- wurtzite-type AlN with gallium substituted on 8.33% and gadolinium on 8.33% of the cation sites, stress-free, single Al40Ga4Gd4N48 special quasirandom structure, collective polarization reversal through the hexagonal-BN-like intermediate: r2SCAN meta-GGA spontaneous polarization (half the charge switched along c) 128.1 μC/cm²
- wurtzite-type AlN with yttrium substituted on 8.33% of the cation sites, ε = -1% (biaxial), (0001) film, Al44Y4N48 SQS supercell, collective wurtzite-to-wurtzite inversion via the layered-hexagonal geometry: r2SCAN+rVV10 spontaneous polarization (half the charge switched along c) 132.0 μC/cm², mean travel of the anions relative to the cations 1.200 Å, effective charge of an anion over its travel -2.95 e
- wurtzite-type Al0.67Sc0.33N with yttrium substituted on 16.7% of the cation sites, ε = +2% (biaxial), (0001) film, Al24Sc16Y8N48 SQS supercell, collective wurtzite-to-wurtzite inversion via the layered-hexagonal geometry: DFT (PBEsol) spontaneous polarization (half the charge switched along c) 66.2 μC/cm²